crystal  symmetry  system  theory  calculated band gap [eV]
monoclinic Sr$_{3}$Au$_{2}$Sn$_{2}$Pb$_{2}$ intermetallic  Cm  -  HSE06  0.00
Hf3CoGe2  Pnma  (100) surface, 15.8 Å film  LDA  0.00
orthorhombic rubidium beryllium fluoride (RbBeF$_{3}$)  P2$_{1}$2$_{1}$2$_{1}$  -  r2SCAN  7.75
hexagonal HfCuZn intermetallic  P-6m2  (11-20)-oriented surface, 12.8-Å-thick slab  PBEsol  0.00
tetragonal Mo$_{3}$Cr intermetallic  P4/mmm  (110)-oriented surface, 4.3-Å-thick slab  HSE06  0.00
monoclinic Pb$_{6}$S$_{5}$Te (100)  C2/m  10.4-Å-thick slab  HSE06  1.33
TiNb$_{2}$Ga$_{2}$ intermetallic  -  (100)-cut slab, approximately 14 Å thick, indexed in the ordered unit cell, with Al on the outermost Ga sites  HSE06  0.00
triclinic yttrium aluminum gallium oxide (Y$_{4}$Al$_{3}$GaO$_{12}$)  P-1  -  HLE16  6.16
rhombohedral Mg$_{2}$YPd$_{4}$Al intermetallic  R-3m  (11-20)-oriented surface, 4.5-Å-thick slab  HISS  0.00
rhombohedral PbSnSSe (10-10)  R-3m  3.6-Å-thick slab  HSE06  1.29
monoclinic In$_{4}$Se$_{3}$S  Pm  nanosheet, 1L  HSE12  2.70
Cd6TeS4Se  Cm  -  PBEsol  0.40